First-principles data

- lanthanum nickel copper germanide La2NiCuGe2 (P-6m2), (11-20) facet, 8.3 Å thick layer: PBEsol density of states within about 0.2 eV of the Fermi energy 0.900 states/eV per atom
- Ru4RhAl5, (110) film, about 9 Å thick ({310} on the underlying cubic axes), with Pt for the outermost Al: HSE06 density of states within about 0.2 eV of the Fermi energy 0.548 states/eV per atom
- tin molybdenum selenide SnMoSe4 (Cm), two-dimensional crystal, 4-layer: r2SCAN+rVV10 density of states within about 0.2 eV of the Fermi energy 0.399 states/eV per atom
- praseodymium iron silicide PrFeSi (P4/nmm): r2SCAN (remark: doubtful: the cell isn't fully relaxed) density of states within about 0.2 eV of the Fermi energy 3.830 states/eV per atom, spin polarization near the Fermi level 88.59 %, largest local spin magnetic moment μ_spin 2.670 μ_B
- intermetallic NiAgCu2Al6(11-20) surface (P3m1), 4.1 Å thick layer: r2SCAN+rVV10 density of states within about 0.2 eV of the Fermi energy 0.325 states/eV per atom
- intermetallic Nb4VIr5(110) surface (P4/mmm), 6.0 Å thick layer: rev-vdW-DF2 density of states within about 0.2 eV of the Fermi energy 0.996 states/eV per atom
- vanadium niobium oxide VNbO4 (Cmm2), (100) facet, 13.1 Å thick layer: HSE06 density of states within about 0.2 eV of the Fermi energy 0.079 states/eV per atom, spin polarization near the Fermi level 99.79 %, largest local spin magnetic moment μ_spin 1.579 μ_B
- intermetallic LaRuSn3 (I4mm): HSE06 density of states within about 0.2 eV of the Fermi energy 0.328 states/eV per atom
- magnesium platinum silicide Mg4PtSi2 (R-3m), (11-20) facet, 8.8 Å thick layer: r2SCAN density of states within about 0.2 eV of the Fermi energy 0.426 states/eV per atom
- intermetallic PuIn(110) surface (P4/mmm), 13.2 Å thick layer: PBEsol density of states within about 0.2 eV of the Fermi energy 3.049 states/eV per atom, spin polarization near the Fermi level 84.66 %, largest local spin magnetic moment μ_spin 5.194 μ_B
- cobalt nickel indium antimonide CoNiInSb (P21): HSE12s+SOC density of states within about 0.2 eV of the Fermi energy 0.373 states/eV per atom
- PdCuAsO(100) surface (P4/nmm), 5.8 Å thick layer: LDA density of states within about 0.2 eV of the Fermi energy 0.769 states/eV per atom
- intermetallic La4Ir2Rh (C2/m): r2SCAN density of states within about 0.2 eV of the Fermi energy 0.587 states/eV per atom
- chromium nitride Cr4N (Fdd2): GAM density of states within about 0.2 eV of the Fermi energy 1.104 states/eV per atom
- intermetallic Mg3IrCu (Cmcm): HSE06 density of states within about 0.2 eV of the Fermi energy 0.338 states/eV per atom
- BaIn3Bi (I4mm), (100) surface, 7.3 Å film: r2SCAN (remark: doubtful: the cells may differ in a second way, such as a distortion that only some of them made, so their differences needn't come from the stated change) density of states within about 0.2 eV of the Fermi energy 0.462 states/eV per atom
- Hf2PdSi2 (C2/m), (100) surface, 4.5 Å film: r2SCAN density of states within about 0.2 eV of the Fermi energy 0.638 states/eV per atom
- intermetallic Sc2PdCu2 (I4/mmm): PBEsol density of states within about 0.2 eV of the Fermi energy 0.438 states/eV per atom
- intermetallic Y2CoZn(110) surface (Fm-3m), 4.8 Å thick layer: HSE06 density of states within about 0.2 eV of the Fermi energy 0.681 states/eV per atom
- Ti3Sn2N5 (C2/m): PBEsol density of states within about 0.2 eV of the Fermi energy 0.429 states/eV per atom
- AgSb2Te4 (R-3m): optB88-vdW density of states within about 0.2 eV of the Fermi energy 0.591 states/eV per atom
- intermetallic MgZr2Ir3(110) surface (P4/mmm), 9.3 Å thick layer: r2SCAN density of states within about 0.2 eV of the Fermi energy 0.321 states/eV per atom
- W5Mo7 (C2/m), (100) surface, 13.3 Å film: r2SCAN+SOC (remark: doubtful) density of states within about 0.2 eV of the Fermi energy 0.607 states/eV per atom
- BaGeAs(11-20) surface (P-6m2), 9.2 Å thick layer: HSE06 density of states within about 0.2 eV of the Fermi energy 0.313 states/eV per atom